## Nb7B6C3 (space group No. 65), r2SCAN-optimized geometry with lattice parameters a < c < b
DFT-PBEsol results
product ρλ of resistivity and mean free path (constant mean free path, along a): 18.0 ×10⁻¹⁶ Ω m²
product ρλ of resistivity and mean free path (constant mean free path, along b): 46.9 ×10⁻¹⁶ Ω m²
product ρλ of resistivity and mean free path (constant mean free path, along c): 19.2 ×10⁻¹⁶ Ω m²
product ρλ of resistivity and mean free path (constant mean free path, from the conductivity's mean over directions): 23.3 ×10⁻¹⁶ Ω m²

## amorphous InGaZnO4 cooled from the melt at 3 K/ps, O atom (of a hydroxyl; neighbours Zn at 1.97 Å (which has 4 O), Zn at 1.99 Å (5 O); H at 0.972 Å; 0.97 Å from the defect) at interstitial H (charge +1; as a hydroxyl; nearest metals Zn at 2.4 Å, Zn at 2.5 Å, In at 2.7 Å, Ga at 2.7 Å and Zn at 2.8 Å)
r2SCAN ΔSCF results
remark: a learned potential made the glass; includes a lasting rearrangement of the glass; without the cell's charged background, about 0.2 eV higher per unit of positive charge
core-level O 1s binding-energy shift (relative to its element's mean in the defect-free film): 1.32 eV

## adsorbed MoI4 on Si-terminated Mo3Si(110)
detailed balance with unit sticking on rev-vdW-DF2 results
remark: this method missed its lab check on binding energies
log10 of the desorption rate constant in s⁻¹ (200 °C): -23.5
log10 of the desorption rate constant in s⁻¹ (300 °C): -16.2
log10 of the desorption rate constant in s⁻¹ (400 °C): -11.1

## 4H-SiC (space group No. 186), C_i-P_C complex, 4H polytype, charge +1, on the C site with 4 Si at 1.89 Å, atom: P with 1 C at 1.87 Å and 4 Si at 2.14 to 2.28 Å, part of the defect
HSE06 ΔSCF on r2SCAN geometries results
remark: such values missed their lab check, which had only other elements
core-level P 2p binding-energy shift (relative to P on Si's site at charge +1): -2.33 eV

## adsorbate-free m-HfO2(-111), reaction Hf(acnac)2* + Hacnac(g) → Hf(acnac)3* + H* (on O) (acnac = 4-iminopent-2-en-2-olate) at a top Hf atom (originally bonded to 6 O), 1.31 nm² surface cell
ωB97M-V//r2SCAN+rVV10 results
remark: not checked against measurements; a state may be metastable; crowded by its periodic images; the last uptake includes an O atom's return to its site
reaction energy of the ligand's uptake: -0.77 eV

## periclase (MgO), Re_Mg
DD-RSH-CAM results
remark: a charge may not be stable; the carriers may be the host's own
highest stable charge: 5 e

## homogeneous gas reaction in which Co(CO)3 oxidatively adds N2H4 to afford Co(NH2)2(CO)3
transition-state theory with Eckart tunneling on r2SCAN-D4//ωB97X-D3(BJ) results
remark: the same calculation in ωB97M-V missed its lab check on rates; may be far slower at low pressure
log10 of the rate constant in cm³ molecule⁻¹ s⁻¹ (100 °C, high-pressure limit): -17.2
log10 of the rate constant in cm³ molecule⁻¹ s⁻¹ (200 °C, high-pressure limit): -16.8
log10 of the rate constant in cm³ molecule⁻¹ s⁻¹ (300 °C, high-pressure limit): -16.4
log10 of the rate constant in cm³ molecule⁻¹ s⁻¹ (400 °C, high-pressure limit): -16.1

## Si2N2O (space group Cmc21), Zn on Si's site, charge +1, spin 3/2, about C1 symmetry, nucleus: O with 2 Si at 1.61 to 1.64 Å, 3.57 Å from the atom with the most spin
r2SCAN on HSE06 geometries results
remark: not fully relaxed; in a test radical the isotropic part was over 25% off the all-electron value
isotropic ¹⁷O hyperfine coupling a: -4.80 MHz
axial ¹⁷O hyperfine coupling b (A∥ = a + 2b): -1.66 MHz

## gas-phase dissociative ionization e⁻ + InMe2(OiPr) → InMe(OiPr) + CH3⁺ + 2 e⁻
ωB97M-V//ωB97X-D3(BJ) results
remark: not checked against measurements
thermochemical threshold energy at 0 K: 12.41 eV

## monoclinic ZrO2 (P21/c) alloyed with Si and Sn at 6.25% and 6.25% of the metal sites, respectively, zero stress, one Zr28Si2Sn2O64 special quasirandom structure (SQS)
r2SCAN+rVV10 results
remark: the monoclinic phase is strongly distorted; a more distorted form of the stress-free monoclinic phase is lower
mean Bader charge of Si: 3.29 e
mean Bader charge of Zr: 2.68 e
mean Bader charge of Sn: 2.61 e
mean Bader charge of O: -1.36 e

## In-deficient site (V_In) with 2 H added, close to the a-HfO2/a-In3GaZn2O8 interface, 3.2 Å from interface 1 on the amorphous In3GaZn2O8 side
DFT-HSE06 results
remark: one site in one model; a metastable level; the glass itself may hold the carrier; this method missed its lab check
transition level above valence band of amorphous In3GaZn2O8 (0/-1): 0.55 eV

## CH3OH/Mo(110)
detailed balance with unit sticking on optB88-vdW//rev-vdW-DF2 results
remark: the same calculation in rev-vdW-DF2 missed its lab check on binding energies
log10 of the desorption rate constant in s⁻¹ (200 °C): 7.4
log10 of the desorption rate constant in s⁻¹ (300 °C): 8.8
log10 of the desorption rate constant in s⁻¹ (400 °C): 9.8

## non-polar orthorhombic (Pbcn) Hf0.5Zr0.5O2 with Sn on 6.25% of the cation sites, stress-free, one quasi-random Hf15Zr15Sn2O64 cell
r2SCAN+rVV10 results
mean Bader charge of Sn: 2.62 e
mean Bader charge of Hf: 2.74 e
mean Bader charge of Zr: 2.71 e
mean Bader charge of O: -1.36 e

## Al(N(CH3)2)2* + Ta(CH3)3Cl2* → Al(N(CH3)2)2Cl* + Ta(CH3)3Cl* on the Al-terminated Al3Ta(110) surface
r2SCAN+rVV10//rev-vdW-DF2 results
remark: this method puts whole depositions too far uphill; an adsorbed state has a lower form, perhaps behind a barrier
reaction energy (each species adsorbed separately): -2.59 eV

## amorphous Ti42C17N41 with one added Mg atom, largest-void insertion with ionic relaxation, mean of the per-site values
RPBE on r2SCAN geometries results
remark: the same calculation in r2SCAN missed its lab check; a learned potential made the glass; single hops understate the barrier to diffusion
barrier of the easiest single hop: 0.85 eV
solution energy at the easiest hop's saddle (against bulk Mg): 0.39 eV

## initially bare wurtzite ZnO(10-10), after replacing 0.7 O per nm² by S, reaction O(surface) + H2S(g) → S(surface) + H2O(g), 1.34 nm² cell
HSE06//r2SCAN+rVV10 results
remark: not checked against measurements
mean reaction energy (from zero up to this coverage): -1.24 eV

## clean Cu(111), Zn atom (in C2H5Zn; bonded to C, and to 3 Cu of the surface) of reacted ZnEt2 (split into C2H5Zn (on Cu) and C2H5 (on Cu)), at a coverage of 0.67/nm²
PBEsol ΔSCF on r2SCAN+rVV10 geometries results
remark: its lab check passed, but had no case like this; its calibration, in a metal, may not carry over; other products may be lower
core-level Zn 2p3/2 binding energy (from the Fermi level, calibrated to one measured line): 1021.26 eV

## hydroxylated m-HfO2(-111) with terminal and bridging OH coverages of 2.3 and 2.3 nm⁻², O atom (bonded to C and Si) of intact adsorbed SiPh(OMe)3, at a coverage of 0.76/nm²
r2SCAN ΔSCF on r2SCAN+rVV10 geometries results
remark: not checked against measurements
core-level O 1s binding-energy shift (relative to O bonded to C and Si in gaseous SiPh(OMe)3): -1.25 eV
initial-state part of the O 1s shift (relative to O bonded to C and Si in gaseous SiPh(OMe)3): -0.20 eV
final-state (screening) part of the O 1s shift (relative to O bonded to C and Si in gaseous SiPh(OMe)3): -1.05 eV

## the reaction SiH3CH2CHCH2* → SiH2CH2CHCH2* + H* on Si-terminated CoSi2(111)
RPBE//rev-vdW-DF2 results
energy of the transition state relative to the gas-phase reactant: 1.01 eV

## the aqueous oxidation of the Si-C bond of SiF3-CH3 (a cluster model of a low-k organosilicate) by H2O2 with F⁻, 3 further explicit waters, etchant at 1 mol/L, its parts already together, multistep oxidation
LC-ωPBE-D3(BJ)/SMD//B3LYP-D4 results
remark: this method missed its lab check
Gibbs energy barrier at 25 °C (largest rise from the reactants or any minimum reached first, even off the path): 161.3 kJ/mol
log10 of the Eyring rate per bond in s⁻¹ (25 °C, 1 mol/L of preassociated etchant): -15.5

## gas-phase dissociative electron attachment e⁻ + SnCl2(NHMe2) → SnCl(NHMe2) + Cl⁻
r2SCAN-D4//ωB97X-D3(BJ) results
remark: not checked against measurements
thermochemical threshold energy at 0 K: 0.62 eV

## gas-phase reaction Mg(EtCp)2 + NH3 → Mg(EtCp)(NH2) + EtCpH
r2SCAN-D4//PBE0-D3(BJ) results
remark: not checked against measurements; the saddle lies below the separated products; the barrier from the reactants' complex may be much higher
activation enthalpy at 298 K (one step, from separated reactants): 60.9 kJ/mol

## c-CeO2(111) (fluorite, Fm-3m, free-standing slab, 5 cation layers), unpassivated
one-shot HSE06 on r2SCAN+rVV10 orbitals and geometries results
remark: not checked against measurements; one-shot gaps come out too wide in this compound; the k-mesh can miss a band edge
electron affinity (mean of both faces): 2.74 eV
calculated band gap (counting any surface states): 4.4 eV

## Pt(CH2CHCH2)2 + CH3OH → Pt(CH2CHCH2)(CH3O) + CH3CHCH2 protolysis transition state in the gas phase, on the singlet potential energy surface
ωB97X-D3(BJ) results
Pt-C distance (breaking bond): 2.21 Å
Pt-C Mayer bond order (breaking bond): 0.75
H-O distance (breaking bond): 1.26 Å
H-O Mayer bond order (breaking bond): 0.37
Pt-O distance (forming bond): 2.06 Å
Pt-O Mayer bond order (forming bond): 0.45